Calculated properties

Formula & Case & Method & Result \\
\hline
bare Cu(111) slab & reaction SiH3(NSi2H6) → SiH2(NSi2H6)* + H*, 0.88 nm² cell & r2SCAN+rVV10 & Si–H separation at the saddle point for the bond that breaks 1.85 Å; lower limit on the imaginary-mode wavenumber at the TS 401 1/cm; zero-point vibrational energy (ZPVE) correction to the transition-state energy vs separated reactants -0.16 eV \\
β-Si3N4(0001) with 6.0 NH2 and 6.0 NH per nm² & etch step (*N)2SiF2 + H2(g) → (*N)SiHF2 + *NH (H2 breaking the Si-N back bond; once the site has reacted with 1 HF; the site also has a dative bond to *NH2), 1.50 nm² cell & r2SCAN+rVV10 & r(Si-H) at the TS, bond formed 1.71 Å; r(N-H) at the TS, bond formed 1.33 Å; r‡(H-H), bond cleaved in the reaction 1.01 Å; silicon-nitrogen distance in the transition-state geometry, for the bond that breaks 2.14 Å; lower bound on the imaginary-mode wavenumber of the transition state 1153 1/cm \\
(2×1) phase of H-covered Si(001) & reaction SiH3(g) + H* → SiH4(g) (abstraction by a radical) at a surface Si atom, 2.36 nm² cell & r2SCAN+rVV10 & transition-state interatomic distance of the Si–H bond made in the reaction 2.06 Å; transition-state interatomic distance of the Si–H bond broken in the reaction 1.57 Å; lower bound on ν‡ (imaginary mode, absolute value) 228 1/cm \\
α-cristobalite SiO2(101) with 4.9 F per nm² & etch step (*O)SiF3 + H(g) → *O• + SiHF3(g) (H• breaking the last Si-O back bond, from the Si side; once the site has reacted with 2 HF), 1.63 nm² cell & r2SCAN+rVV10 & r(Si-H) at the TS, bond formed 1.50 Å; silicon-oxygen distance in the transition-state geometry, for the bond that breaks 1.93 Å; lower bound on the imaginary-mode wavenumber of the transition state 415 1/cm \\